We ran LDA on the perovskite compound SrHfO3 (Pnma, stress-free, axes apc ≤ bpc ≤ cpc) (remark: the same calculation in PBEsol on the r2SCAN+rVV10 structure missed its lab check) and found that its aa component of the electronic dielectric tensor is 4.44, its high-frequency dielectric constant along b is 4.47 and its ε^∞_cc is 4.47.
When V_Al-V_Zr divacancy in zirconium trialuminide [Pm-3m] is calculated with RPBE + transition-state theory with r²SCAN vibrations (remark: the same calculation in r2SCAN missed its lab check on diffusion in compounds; a lower path may exist), the log10(D_defect / cm² s⁻¹) at 300 °C is -20.1.
We ran RPBE//r²SCAN+rVV10 on the etch reaction SrF2(s) + Hacnac(g) → SrF(acnac)(g) + HF(g) (acnac = 4-iminopent-2-en-2-olate) of SrF2 (bulk) [Fm-3m] (remark: only r2SCAN+rVV10 has a lab check's verdict) and found that its total reaction energy per atom removed is 3.37 eV.
When an interstitial H2 molecule in amorphous In-Ga-Zn oxide (In:Ga:Zn = 2:1:1) (mean over sites beside voids, Fermi level at the conduction band minimum, against H2 gas) is calculated with HSE06 (remark: a learned potential made the glass; not checked against measurements), the defect formation energy ΔEf (charge state 0, H2 not dissociated) is 0.25 eV.
We ran r²SCAN+rVV10 on the reaction GeCl4 → GeCl3* + Cl* on adsorbate-free Ge(100) with p(2×2) dimer buckling (1.28 nm² periodic slab model) and found that its Ge-Ge separation at the saddle point (bond formed in the reaction) is 3.33 Å, its dTS(Cl–Ge) of the bond formed in the reaction is 2.65 Å, its dTS(Ge–Cl) of the bond cleaved in the reaction is 2.21 Å, its lower limit on the imaginary-mode wavenumber at the TS is 81 cm-1 and its zero-point energy correction to the transition-state energy relative to the separated reactants is 0.00 eV.
When the reaction Si-CH3 + H2 → Si-H + CH4 of one molecule with one Si-CH3 bond in hydrogenated amorphous silicon carbonitride (SiCN:H) with 39% H (modelled as Si36N22C28H54) (at one 1.87 Å bond picked as typical, with the attacked Si bonded to 2 N and 2 C, and the leaving C to 3 H and 1 Si at angles of 107°, 111° and 115° to the bond) is calculated with r²SCAN+rVV10 (remark: the glass is a bond-switching model), the zero-point contribution to the precursor-state energy (referenced to the gas-phase molecule and pristine glass) is 0.07 eV and the zero-point energy correction to the energy of reaction (from the gas-phase molecule and the empty glass, with the by-product released as free gas) is 0.17 eV.
We ran RPBE on the Σ33 (441)[1-10] symmetric tilt grain boundary in fcc Cu (remark: not checked against measurements; a lower structure may exist; may depend on the cell's size) and found that its W_sep is 1.98 J m-2.
When a freestanding 0.67-nm-thick (110)-oriented thin film of tungsten [Im-3m] (slab of 3 atomic layers, ordered N adlayer (7 atoms/nm²) on the top surface) is calculated with PBEsol + non-self-consistent spin-orbit coupling on rescaled r²SCAN geometries, the density of states at the Fermi energy per conductor atom is 0.647 states/(eV atom).
We ran rev-vdW-DF2 + harmonic transition-state theory on inward oxygen diffusion at IrSi(011) (Si-terminated) (axes b < a < c, 1.3 O atoms/nm², from its most stable site on the surface to that up to 2.15 Å deep) (remark: not checked against measurements) and found that its rate constant at 200 °C expressed as log₁₀(k/s⁻¹) is -15.3, its rate constant at 300 °C expressed as log₁₀(k/s⁻¹) is -10.4 and its rate constant at 400 °C expressed as log₁₀(k/s⁻¹) is -7.0.
When lanthanum- and gadolinium-doped Pca2_1 ZrO2 with the two dopants on 3.12% and 3.12% of the cation sites respectively and 1.56% of the O sites vacant for charge compensation (0 GPa, Zr30LaGdO63 quasirandom supercell, single configuration) is calculated with r²SCAN (remark: not checked against measurements), the VRH bulk modulus is 193 GPa and the Hill shear modulus, GH is 97 GPa.
When a Ga atom (bonded to 5 O; to 6 O without the defect; 2.11 Å from the defect) at an O vacancy (charge +2; the missing O was bonded to 1 In and 2 Ga; nearest metals Ga at 2.1 Å, In at 2.4 Å, Ga at 2.5 Å, Ga at 3.2 Å and Ga at 3.4 Å) in a-InGaZnO (In:Ga:Zn = 1:2:1) is calculated with r²SCAN (remark: not checked against measurements; a learned potential made the glass; without the cell's charged background, about 0.2 eV higher per unit of positive charge; with the core hole its sign may differ), the Ga 1s binding energy shift in the initial-state approximation, relative to the Ga mean in the pristine film is 0.24 eV and the initial-state gallium 1s core-electron binding energy minus that of the same atom without the defect is 0.73 eV.
When gaseous Zr(NH2)4 is calculated with PBE0-D3(BJ), the d(Zr-N), centre to ligand is 2.047 Å, the IAO partial charge of the central Zr atom is 1.52 e and the Bader partial charge on the Zr centre is 2.49 e.